As₂Nb₅P₄Ta [Imm2], (001) in-plane biaxial strain of -2%
functional: r2SCAN
maximum first-shell bond length around niobium: 2.610 Å
strain along the (001) plane normal: 1.964 %

caesium hexafluoroosmate(V) [R-3]
functional: MS0
E_form: -2.1 eV/atom

ClCsF₂ [C2/m]
functional: PBEsol
remark: without LO-TO splitting
highest Γ-point phonon frequency: 456 1/cm

CsHgNaO₂ [I4mm]
functional: PBEsol
softest optical mode frequency at q = 0 (negative if unstable): -116.5 1/cm
average high-frequency dielectric constant: 3.352
orientationally averaged refractive index in the long-wavelength limit: 1.831

Mn2Pd3Cu [P4/mmm]
functional: PBEsol+DMFT
highest long-lived on-site d-electron moment in the paramagnetic (PM) phase: 3.905 Bohr magnetons
maximum equal-time d-shell moment: 4.001 Bohr magnetons

CrMn₂Ru [Fm-3m]
functional: MACE-MPA-0 (machine-learned potential)
volume per atom: 13 A^3/atom

Ag₂KO₃PS [Cm], cell parameters taken from KNa₂PO₃S
functional: M05-2X
theoretical direct band gap: 6.482 eV

AgCaPdY [F-43m]
functional: PBEsol
softest optical mode frequency at q = 0 (negative if unstable): 67.04 1/cm
electron-phonon coupling constant λ: 0.304
mean free path of electrons at 300 K: 9.337 nm

Ni5Li [P4/mmm]
functional: rev-vdW-DF2
theoretical band gap: 0.0 eV

Al₄YZn [P-3m1], cell parameters taken from MgYAl₄
functional: r2SCAN
density of states within about 0.4 eV of the Fermi energy: 0.437 states/eV per atom

AgCdCl₂I [Cm]
functional: PET-OMAD-S (machine-learned potential)
E_form: -0.7 eV/atom

ScZrCo2 [Cmmm]
functional: HSE06
magnetic moment: 0.3 Bohr magnetons per atom